First-principles data

## a free-standing (112) film of 6 cation layers cut from anatase (I41/amd) TiO2, with 1 × (O replaced by NH) on each face per 29 Å² cell
PBEsol on r2SCAN+rVV10 geometries results
remark: not checked against measurements; these methods wrongly put other TiO2 phases below rutile
energy relative to the bulk rutile (P42/mnm) phase and free NH3 and H2O at 0 K: 375.9 meV per cation
energy of the crystal that it was cut from relative to the bulk rutile (P42/mnm) phase: -63.4 meV per cation